rev-vdW-DF2//r2SCAN+rVV10 predicts that bis(ethylbenzene)molybdenum adsorbed on chlorinated (-111) face of monoclinic-phase HfO2 with 2.3 singly coordinated and 6.9 bridging Cl ligands per nm² (1.31 nm² cell) (remark: not checked against measurements; an electron probably moves on adsorption; includes the strain of a crowded layer) has an adsorption energy for molecular (undissociated) adsorption, negative if favorable of -0.91 eV.

optB88-vdW//r2SCAN+rVV10 gives hydridodimethylaluminium adsorbed on a full inhibitor layer of aniline (bound by aniline → C6H6N* + ½ H2; 5.4 per nm²), less one molecule per cell, on bare Cu(111) (1.48 nm² cell) (remark: not checked against measurements) an adsorption energy for molecular (undissociated) adsorption, negative if favorable of -0.66 eV.

r2SCAN+rVV10 predicts that dimethylbis(methylcyclopentadienyl)hafnium adsorbed on a full inhibitor layer of acetylacetone (enol) (bound by Hacac → C5H7O2* + ½ H2; 2.7 per nm²) on bare W(110) (1.48 nm² cell) (remark: not checked against measurements) has an adsorption energy for molecular (undissociated) adsorption, negative if favorable of -0.70 eV.

optB88-vdW//r2SCAN+rVV10 gives tricarbonyl(trimethylenemethane)ruthenium adsorbed on a full inhibitor layer of (dimethylamino)dimethyl(octyl)silane (bound by SiMe2(nOct)(NMe2) → SiC12H28N* + ½ H2; 1.9 per nm²), less one molecule per cell, on bare Ru(0001) slab (1.57 nm² cell) (remark: not checked against measurements; it binds more strongly between the inhibitors; the reference layer relaxed to a lower form) an adsorption energy for molecular (undissociated) adsorption, negative if favorable of -0.57 eV.

optB88-vdW//r2SCAN+rVV10 predicts that tricarbonyl(trimethylenemethane)ruthenium adsorbed on a full inhibitor layer of butylsilane (bound by SiH3(nBu) → SiC4H11* + ½ H2; 5.6 per nm²) on bare TiN(100) surface (1.78 nm² cell) (remark: not checked against measurements; its electronic state is in doubt) has an adsorption energy for molecular (undissociated) adsorption, negative if favorable of -0.42 eV.

optB88-vdW//r2SCAN+rVV10 predicts that tricarbonyl(trimethylenemethane)ruthenium adsorbed on a full inhibitor layer of (dimethylamino)dimethyl(3,3,3-trifluoropropyl)silane (bound by SiMe2(C2H4CF3)(NMe2) + H* → SiC5H10F3* + C2H7N; 2.1 per nm²) on amorphous SiO2 with 4.1 OH/nm² (1.45 nm² cell) (remark: not checked against measurements; one patch of a glass that a learned potential made; the slab has a lower form) has an adsorption energy for molecular (undissociated) adsorption, negative if favorable of -0.84 eV.